Crystal & Space group & Method & Field gradient Vzz (Sn) [×10²¹ V/m²] & Field gradient's asymmetry (Sn) & Field gradient Vzz (Sb) [×10²¹ V/m²] & Field gradient's asymmetry (Sb) & Quadrupole coupling size (Sb) [MHz] & Highest NQR line (Sb) [MHz] \\
\hline
Nb$_{14}$SbSn & Cmmm & r²SCAN & -4.92 & 0.77 & 2.61 & 0.99 & 34.2 & 9.07 \\